With HSE06, we obtain for the O vacancy next to a Mg-for-Hf substitution (V_{O}–Mg_{Hf}) in monoclinic HfO2 (P2_1/c) (on the O site with 4 Hf neighbours at a mean 2.20 Å, net spin 1 μB at charge -1 and 0 μB at charge -2, in a metastable form at charge -1) (remark: the host also self-traps holes; such energies were too low in their lab check) a vertical emission energy if radiative (hole capture at charge -2) of 3.31 eV and a vertical photoionization energy (hole release from charge -1) of 5.31 eV.
With DD-r2SCAN, we obtain for F in an interstitial position next to a substitutional S dopant (F_{i}–S_{Si}) in diamond cubic Si (net spin 0 μB at charge +1 and 1 μB at charge 0) (remark: it has rearranged away from the named sites; such values missed their lab check) a vertical emission energy if radiative (electron capture at charge +1) of 0.10 eV, a vertical photoionization energy (electron release from charge 0) of 0.14 eV, a vertical emission energy if radiative (hole capture at charge 0) of 1.01 eV and a vertical photoionization energy (hole release from charge +1) of 1.04 eV.
With r2SCAN, we obtain for Sn on Al's site in α-Al2O3 (R-3c) (net spin 0 μB at charge +1 and 1 μB at charge 0) (remark: one charge is never the lowest (negative U); such energies were too low in their lab check) a vertical emission energy if radiative (electron capture at charge +1) of 0.32 eV, a vertical photoionization energy (electron release from charge 0) of 3.77 eV, a vertical emission energy if radiative (hole capture at charge 0) of 3.38 eV and a vertical photoionization energy (hole release from charge +1) of 6.83 eV.
Calculations on F on O's site next to Sn on Si's site in alpha-quartz SiO2 (P3221) (net spin 1 μB at charge 0 and 0 μB at charge -1, in a metastable form at charge -1) with HSE06 (remark: it has rearranged away from the named sites; such energies were too low in their lab check) yield a vertical emission energy if radiative (electron capture at charge 0) of 1.83 eV, a vertical photoionization energy (electron release from charge -1) of 4.51 eV, a vertical emission energy if radiative (hole capture at charge -1) of 3.32 eV and a vertical photoionization energy (hole release from charge 0) of 5.99 eV.
With r2SCAN, we obtain for Co on C's site in C (Fd-3m) (net spin 1 μB at charge 0 and 2 μB at charge -1) (remark: such energies were too low in their lab check) a vertical emission energy if radiative (electron capture at charge 0) of 1.20 eV, a vertical photoionization energy (electron release from charge -1) of 1.61 eV, a vertical emission energy if radiative (hole capture at charge -1) of 2.75 eV and a vertical photoionization energy (hole release from charge 0) of 3.16 eV.
Calculations on the Si vacancy next to a N-for-C substitution (V_{Si}–N_{C}) in 4H-SiC (P6_3mc) (on the hexagonal site of C and the quasi-cubic site of Si, net spin 1 μB at charge 0 and 2 μB at charge -1) with HISS (remark: may be a broken-symmetry spin state; such values missed their lab check) yield a vertical emission energy if radiative (electron capture at charge 0) of 1.43 eV, a vertical photoionization energy (electron release from charge -1) of 2.15 eV, a vertical emission energy if radiative (hole capture at charge -1) of 1.53 eV and a vertical photoionization energy (hole release from charge 0) of 2.25 eV.
With DD-r2SCAN, we obtain for a Re-for-In substitution (Re_{In}) in c-In2O3 (on the In site with 6 O neighbours at a mean 2.18 Å, net spin 2 μB at charge +2 and 3 μB at charge +1, in a metastable form at charge +2) (remark: the host also self-traps holes; such values missed their lab check) a vertical emission energy if radiative (hole capture at charge +1) of 1.15 eV and a vertical photoionization energy (hole release from charge +2) of 3.11 eV.
With HISS, we obtain for an Au-for-Ga substitution (Au_{Ga}) in monoclinic Ga2O3 (on the Ga site with 6 O neighbours at a mean 2.00 Å, net spin 1 μB at charge +1 and 0 μB at charge 0) (remark: such values missed their lab check) a vertical emission energy if radiative (electron capture at charge +1) of 1.61 eV and a vertical photoionization energy (electron release from charge 0) of 4.18 eV.
With r2SCAN, we obtain for an Ag-for-Zr substitution (Ag_{Zr}) in monoclinic ZrO2 (P2_1/c) (net spin 1 μB at charge -2 and 0 μB at charge -3) (remark: the host also self-traps holes; such energies were too low in their lab check) a vertical emission energy if radiative (hole capture at charge -3) of 1.28 eV and a vertical photoionization energy (hole release from charge -2) of 3.30 eV.
With HISS, we obtain for O on N's site next to a vacancy of Ga in wurtzite GaN (P63mc) (net spin 1 μB at charge -1 and 0 μB at charge -2) (remark: such values missed their lab check) a vertical emission energy if radiative (electron capture at charge -1) of 1.03 eV, a vertical photoionization energy (electron release from charge -2) of 2.49 eV, a vertical emission energy if radiative (hole capture at charge -2) of 1.57 eV and a vertical photoionization energy (hole release from charge -1) of 3.03 eV.
With HSE06, we obtain for N in an interstitial position (N_{i}) in ordered Hf0.5Zr0.5O2 (Pc) (net spin 1 μB at charge +2 and 0 μB at charge +1, in a metastable form at charge +1) (remark: such energies were too low in their lab check) a vertical emission energy if radiative (electron capture at charge +2) of 2.29 eV and a vertical photoionization energy (electron release from charge +1) of 5.53 eV.